Calculated properties

r2SCAN+rVV10 run on hydroxylated monoclinic ZrO₂(1̄11) surface (4.5 bridging OH/nm²), surface O atom (bonded to Zr, and to Zr of the adsorbate; accepting an H bond from O; 0.4 Å above the adsorbate-free surface's top heavy atom) beside the adsorbed product of the step O-Zr(C5H5)(NMe2)2* → O-ZrH(C5H5)(NMe2)* + MeN=CH2 (earlier: ZrCp(NMe2)3 binds at O-H and loses NMe2 as HNMe2), adsorbed at a surface density of 0.75 × 10¹⁴ per cm² (remark: the product may have lower forms) finished: bond length O-Zr = 2.04 Å, bond length O-Zr (to the adsorbate) = 1.93 Å, hydrogen-bond length from H to its acceptor (accepted from O) = 2.20 Å